| Formula | Space group | Theory | Result |
|---|---|---|---|
| Zr5Nb | Cmmm | r2SCAN meta-GGA | plasma frequency 4.60 eV; rms Fermi velocity 3.45 ×10⁵ m/s; resistivity times mean free path 8.54 ×10⁻¹⁶ Ω m²; lowest plasma frequency 4.02 eV; highest plasma frequency 5.31 eV; resistivity times mean free path along best axis 6.48 ×10⁻¹⁶ Ω m² |
| LaAgGa | Imm2, No. 44 | r2SCAN meta-GGA | states at the Fermi level 0.44 per eV per atom |